formula  symmetry  functional  shear modulus G [GPa]  E-modulus [GPa]
Ca2V3O8  C2/m  r²SCAN+U+rVV10  57.9  152
Nb6PdPt  Pm-3  r²SCAN  85  223
ThGeTe  I4/mmm  r²SCAN  46  115
Ni4AlGe3  R3  r²SCAN  47  127
ScRh3Al2  P-3m1  r²SCAN  99.9  255
Zr5Sn3  P63/mcm  r²SCAN  59  149
ZrCuSiAs-type LaMnAsO  P4/nmm  r²SCAN  43  108
Ca2Fe7O11  C2/m  r²SCAN+U  74  192
RbNaZn3O4  Cm  r²SCAN  38  100
Ti6Ga2P  P-62m  r²SCAN  83  207
Ca2PbO4  Pbam  r²SCAN  59  152
MnFe4Ga  P3m1  r²SCAN  68  176
TlUO3  Pm-3m  r²SCAN  64  169
Sc5O6  C2/m  r²SCAN  105.8  262
Ti2NbSi  P42/n  PBEsol  62  164
Sr3CaRhO6  R-3c  r²SCAN  62  157
Fe6CoGe  R-3m  r²SCAN  85  220
YAlO3  Pnma  r²SCAN  125  314
Cu2HgGeSe2S2  C2  r²SCAN  27  71
KCaAsO4  Cmcm  r²SCAN  39  100
TiCr2Ni9  I4/mmm  r²SCAN  103  263
Ti3SnO  Pm-3m  r²SCAN  76  191
CuMnO2  C2/m  r²SCAN+U+rVV10  43  117
LiAg2Cl3  P-3m1  r²SCAN  11  30